Simulation summary

The reaction SiH2(g) + H* → SiH3* (insertion in a surface bond) at a surface Si atom on H-covered Si(001)-2×1, strained by +3.0% in its plane (2.51 nm² cell) was studied in r2SCAN+rVV10, where its Si–Si distance for the bond formed in the reaction, in the product equals 2.34 Å and its d(Si-H) of the new bond, product equals 1.49 Å. A C atom (in C4H10Al; bonded to 2 H, C and Al; C-C 1.54 Å, C-Al 1.99 Å) of reacted AlEt3 (split into C4H10Al (on O) and C2H5 (on Ga)) on bare amorphous InGaZnO4 (coverage 0.86 per nm²) was studied in HSE06 ΔSCF on r2SCAN+rVV10 geometries (remark: its lab check passed, but had no case like this; one small patch, and a learned potential made the glass; other products may be lower), where its C 1s XPS peak position on a binding-energy scale zeroed at the adsorbate-free surface's vacuum level and calibrated with one measured line equals 289.01 eV. Within r2SCAN+rVV10//rev-vdW-DF2, loss of a C atom from CCHCHCCHC(C)O* to the Rh(211) surface, leaving CCHCHCCHCO* + C* (remark: the same calculation in rev-vdW-DF2 missed its lab check; the slab's lower magnetic state isn't used) is found to have a forward barrier E$_{a}$,fwd, referenced to the adsorbed reactant of 0.74 eV. Within optB88-vdW//rev-vdW-DF2, CH$_{3}$C(CH$_{2}$)CH$_{3}$ adsorbate on the silicon-terminated (112) face of tetragonal-phase MoSi$_{2}$ (remark: the same calculation in rev-vdW-DF2 missed its lab check) is found to have a chemisorption or physisorption energy (negative if bound) of -1.19 eV and a formation energy referenced to gas-phase CH$_{4}$ and H$_{2}$ of 2.07 eV. Within HSE06, polar orthorhombic (space group No. 29) ZrO$_{2}$ co-substituted with Y (12.5% of cation sites) and Ce (6.25% of cation sites) plus compensating O-site vacancies (3.12% of O sites) (zero external stress, random alloy modelled by one Zr$_{26}$Y$_{4}$Ce$_{2}$O$_{62}$ SQS) (remark: not checked against measurements; the polar phase is strongly distorted) is found to have a VRH bulk modulus of 190 GPa and a polycrystalline shear modulus in the Hill approximation of 86 GPa. the transition state of the gas-phase reaction Si(CH3)2(N(CH3)2)2 + Si(NH2)(OSiH3)3 → Si(CH3)2(N(CH3)2)(NHSi(OSiH3)3) + HN(CH3)2 (singlet path; second reactant: a molecular model of an amino group on oxide; surface modeled: silicon oxynitride) was studied in ωB97X-D3(BJ), where its imaginary frequency magnitude equals 115 cm^-1 and its sum of Hirshfeld charges on the atoms of the first reactant equals 0.36 e. an isolated pair of neutral F and Co atoms (lowest electronic state found, head-on collision, by centre-of-mass energy) was studied in scalar-relativistic CCSD(T) (remark: not checked against measurements), where its r$_{min}$ at 1000 eV equals 0.3934 Å and its r$_{min}$ at 3000 eV equals 0.2486 Å. N_Se in freestanding 1L WSe$_{2}$ (2H phase, biaxial strain ε = +4%) was studied in HSE06 (remark: such sites, shapes and spins missed their lab check), where its μ$_{spin}$, net, at charge -1 equals 0.0 μB, its nearest-neighbor N–W distance in charge state -1 equals 2.02 Å and its Bader charge of the N atom in charge state -1 equals -1.34 e.